Simulation summary

crystal; system; functional; remark; result
the gas-phase reaction Cu(hfac)(PMe3) → Cu(hfac) + PMe3; hfac: hexafluoroacetylacetonato; ωB97M(2)//PBE0-D3(BJ); this method missed its lab check; enthalpy of bond dissociation at 298 K 207.9 kJ mol⁻¹
gas-phase reaction Fe(iPr-fmd)3 → Fe(iPr-fmd)2 + iPr-fmd; iPr-fmd: N,N'-diisopropylformamidinato; ωB97M(2)//PBE0-D3(BJ); "not checked against measurements; a ground state's spin is unsure"; enthalpy of bond dissociation at 298 K 187.7 kJ mol⁻¹
the gas-phase reaction Sc(dmp)3 → Sc(dmp)2 + dmp; dmp: 3-dimethylaminopropyl; ωB97M-V//PBE0-D3(BJ); "not checked against measurements; the functionals disagree widely"; "enthalpy of bond dissociation at 298 K 335.6 kJ mol⁻¹; ΔG_rxn at 298 K and 1 bar 262 kJ mol⁻¹; ΔG_rxn at 500 K and 1 bar 211 kJ mol⁻¹; ΔG_rxn at 700 K and 1 bar 162 kJ mol⁻¹"
the gas-phase reaction GeF4(NHMe2) → GeF4 + HNMe2; -; r2SCAN-D4//PBE0-D3(BJ); not checked against measurements; enthalpy of bond dissociation at 298 K 98.8 kJ mol⁻¹